First-principles data

Q: What does DFT-PBEsol give for the (11-20) surface of VMoN2 in P-6m2 (4.2 Å film)?
A: The average DOS within approximately ±0.2 eV of the Fermi level is 0.891 states/eV per atom.

Task: estimate the DFT-r2SCAN result for Ti2CoCu(010) surface in P2_1/m (7.5 Å thick).
Answer: average DOS within approximately ±0.2 eV of the Fermi level 0.920 states/eV per atom

Q: What does DFT-PBE give for PtPdSi2(100) surface in Pmn2_1 (3.6 Å thick)?
A: The average DOS within approximately ±0.2 eV of the Fermi level is 0.649 states/eV per atom.

Task: estimate the DFT-r2SCAN result for ScVSi4(110) surface in F222 (8.3 Å thick).
Answer: average DOS within approximately ±0.2 eV of the Fermi level 0.566 states/eV per atom

Q: What does PBE+D3(BJ) give for a 2D sheet of InPN2 in P3m1 (layer count 2)?
A: The average DOS within approximately ±0.2 eV of the Fermi level is 0.206 states/eV per atom.

Task: estimate the DFT-r2SCAN result for TiSi(010) surface in Cmmm (12.5 Å thick).
Answer: average DOS within approximately ±0.2 eV of the Fermi level 0.619 states/eV per atom

Task: estimate the rev-vdW-DF2 result for FeSe in P4/nmm (remark: doubtful).
Answer: average DOS within approximately ±0.2 eV of the Fermi level 0.752 states/eV per atom and Fermi velocity averaged over the Fermi surface 2.485 10⁵ m/s

Q: What does DFT-r2SCAN give for the (100) surface of TaMn in Cmmm (11.1 Å film)?
A: The average DOS within approximately ±0.2 eV of the Fermi level is 0.959 states/eV per atom, the spin polarisation near the Fermi level is 2.34 % and the largest atomic spin magnetic moment is 3.861 μ_B.

Task: estimate the DFT (LDA) result for the (110) surface of B2 CoAl in Pm-3m (8.0 Å film).
Answer: average DOS within approximately ±0.2 eV of the Fermi level 0.715 states/eV per atom

Task: estimate the PW91 result for B1 InN(001) surface (14.1 Å thick).
Answer: average DOS within approximately ±0.2 eV of the Fermi level 0.077 states/eV per atom

Q: What does DFT-PBEsol give for NbBSi2(11-20) surface in R3m (6.2 Å thick)?
A: The average DOS within approximately ±0.2 eV of the Fermi level is 0.283 states/eV per atom.

Task: estimate the PW91 result for α-Ti(0001) surface in P6_3/mmc (11.5 Å thick).
Answer: average DOS within approximately ±0.2 eV of the Fermi level 1.408 states/eV per atom

Q: What does DFT (LDA) give for TiNbO4 in Cmmm?
A: The average DOS within approximately ±0.2 eV of the Fermi level is 0.570 states/eV per atom.

Task: estimate the DFT-PBEsol result for PtCu2(010) surface in P2_1/m (6.7 Å thick).
Answer: average DOS within approximately ±0.2 eV of the Fermi level 0.503 states/eV per atom

Q: What does rev-vdW-DF2 give for a 2D sheet of HfZrSe2Te2 in P2/m (layer count 2)?
A: The average DOS within approximately ±0.2 eV of the Fermi level is 0.176 states/eV per atom.

Q: What does DFT (LDA) give for a (0001) film of Zr3Al (about 10 Å thick)?
A: The average DOS within approximately ±0.2 eV of the Fermi level is 1.518 states/eV per atom.

Task: estimate the DFT-PBE result for the (010) surface of C54 TiSi2 in Fddd (12.3 Å film).
Answer: average DOS within approximately ±0.2 eV of the Fermi level 0.498 states/eV per atom

Q: What does LDA (VWN) give for ZrSeTe in P3m1?
A: The average DOS within approximately ±0.2 eV of the Fermi level is 0.273 states/eV per atom and the Fermi velocity averaged over the Fermi surface is 4.292 10⁵ m/s.

Task: estimate the r2SCAN+D4+SOC result for NaHg2(10-11) surface in P6/mmm (10.7 Å thick).
Answer: average DOS within approximately ±0.2 eV of the Fermi level 0.394 states/eV per atom

Task: estimate the DFT-PBEsol result for LiRhAl2 in Fm-3m.
Answer: average DOS within approximately ±0.2 eV of the Fermi level 0.368 states/eV per atom and Fermi velocity averaged over the Fermi surface 8.223 10⁵ m/s

Task: estimate the revPBE result for RbLi4La in P6/mmm.
Answer: average DOS within approximately ±0.2 eV of the Fermi level 0.815 states/eV per atom

Q: What does DFT-PBEsol give for the (110) surface of RuZnB4 in Pmm2 (9.8 Å film)?
A: The average DOS within approximately ±0.2 eV of the Fermi level is 0.253 states/eV per atom.

Q: What does DFT-PBEsol give for Ta in Im-3m?
A: The average DOS within approximately ±0.2 eV of the Fermi level is 1.308 states/eV per atom and the Fermi velocity averaged over the Fermi surface is 6.118 10⁵ m/s.

Task: estimate the DFT-PBE result for TaNb2CN2(010) surface in Imm2 (6.6 Å thick).
Answer: average DOS within approximately ±0.2 eV of the Fermi level 0.563 states/eV per atom

Q: What does DFT-PBEsol give for HfIrSi2 in Pmn2_1?
A: The average DOS within approximately ±0.2 eV of the Fermi level is 0.396 states/eV per atom.

Task: estimate the DFT-PBE result for the (101) surface of TaP4 in P4/mmm (8.1 Å film).
Answer: average DOS within approximately ±0.2 eV of the Fermi level 0.556 states/eV per atom

Task: estimate the DFT-PBEsol result for a film with its surfaces parallel to the (10-10) planes of PtSn (thickness ≈ 7 Å, Pb substituted for the outermost Sn).
Answer: average DOS within approximately ±0.2 eV of the Fermi level 0.441 states/eV per atom

Task: estimate the DFT-r2SCAN result for the (001) surface of rock-salt TiN in Fm-3m (4.2 Å film).
Answer: average DOS within approximately ±0.2 eV of the Fermi level 0.525 states/eV per atom

Q: What does DFT-PBE give for Pt2CuAl6(100) surface in I4/mmm (6.2 Å thick) (remark: doubtful)?
A: The average DOS within approximately ±0.2 eV of the Fermi level is 0.456 states/eV per atom.

Task: estimate the DFT (LDA) result for CaF2-type CoSi2(110) surface (3.8 Å thick).
Answer: average DOS within approximately ±0.2 eV of the Fermi level 0.617 states/eV per atom

Q: What does revPBE give for hexagonal NbSi2(0001) surface (6.6 Å thick)?
A: The average DOS within approximately ±0.2 eV of the Fermi level is 0.887 states/eV per atom.

Task: estimate the DFT-PBEsol result for a film with its surfaces parallel to the (311) planes of Al (thickness ≈ 11 Å, Ti substituted for the outermost Al) (remark: doubtful).
Answer: average DOS within approximately ±0.2 eV of the Fermi level 0.883 states/eV per atom